Within r2SCAN meta-GGA, trigonal calcium zirconium nitride (CaZr2N3) (P-3m1, trigonal) is found to have a least plasma energy over polarisations of 2.79 eV, a ratio of the second-greatest to the greatest of the three principal plasma energies of 1, a share of sunlight that a flat surface absorbs of 54 %, a transmittance of daylight through a film 10 nm thick of 84 %, a plasmonic quality −ε1/ε2 at 633 nm of 0.00 and a reflectance at 633 nm of 18 %.
Within r2SCAN meta-GGA, tetragonal lutetium sulfide (LuS2) (P4/nmm, tetragonal) is found to have a least plasma energy over polarisations of 0.18 eV, a ratio of the second-greatest to the greatest of the three principal plasma energies of 1, a share of sunlight that a flat surface absorbs of 44 %, a transmittance of daylight through a film 10 nm thick of 86 %, a plasmonic quality −ε1/ε2 at 633 nm of 0.67 and a reflectance at 633 nm of 62 %.
Cu3ZnPo4 (I-42m) was studied in r2SCAN+rVV10, where its least plasma energy over polarisations equals 3.96 eV, its ratio of the second-greatest to the greatest of the three principal plasma energies equals 0.91, its share of sunlight that a flat surface absorbs equals 44 %, its transmittance of daylight through a film 10 nm thick equals 83 %, its plasmonic quality −ε1/ε2 at 633 nm equals 1.46 and its reflectance at 633 nm equals 60 %.
monoclinic Bi4Ga4In6O21Sc2 (Cm, monoclinic) was studied in r2SCAN meta-GGA, where its least plasma energy over polarisations equals 0.14 eV, its ratio of the second-greatest to the greatest of the three principal plasma energies equals 0.99, its share of sunlight that a flat surface absorbs equals 57 %, its transmittance of daylight through a film 10 nm thick equals 78 %, its plasmonic quality −ε1/ε2 at 633 nm equals 0.00 and its reflectance at 633 nm equals 7 %.
Zr6S (F222) (wavelength: 633, thickness: 10) was studied in r2SCAN meta-GGA, where its least plasma energy over polarisations equals 0.93 eV, its ratio of the second-greatest to the greatest of the three principal plasma energies equals 1, its reflectance at 633 nm equals 58 %, its plasmonic quality −ε1/ε2 at 633 nm equals 0.10, its lightness L* equals 80 and its redness a* equals 1.
Within r2SCAN+rVV10, cubic K-Hg compound KHg (Pm-3m, cubic) is found to have a least plasma energy over polarisations of 5.31 eV, a ratio of the second-greatest to the greatest of the three principal plasma energies of 1, a share of sunlight that a flat surface absorbs of 23 % and a transmittance of daylight through a film 10 nm thick of 91 %.
Within DFT (PBEsol), tetragonal Ti-W-Re compound TiW6Re3 (P4/mmm, tetragonal) (wavelength: 633, thickness: 10) is found to have a least plasma energy over polarisations of 3.52 eV, a ratio of the second-greatest to the greatest of the three principal plasma energies of 1, a reflectance at 633 nm of 54 %, a plasmonic quality −ε1/ε2 at 633 nm of 0.00, a lightness L* of 78 and a redness a* of 3.
orthorhombic FGe4O7 (Imm2, orthorhombic) was studied in r2SCAN meta-GGA, where its least plasma energy over polarisations equals 2.98 eV, its ratio of the second-greatest to the greatest of the three principal plasma energies equals 0.95, its share of sunlight that a flat surface absorbs equals 64 %, its transmittance of daylight through a film 200 nm thick equals 44 %, its plasmonic quality −ε1/ε2 at 555 nm equals 0.00 and its reflectance at 555 nm equals 2 %.